| crystal | symmetry | theory | remark | alloy formation enthalpy from the P4/mmm parent compounds Cs2PbCdCl6 and Cs2PbCdBr6 [meV/atom] |
|---|---|---|---|---|
| Cs2PbCdBr2Cl4 | P4/mmm | DFT (PBE) | doubtful: the cell and its end members may not have kept one structure | 2.336 |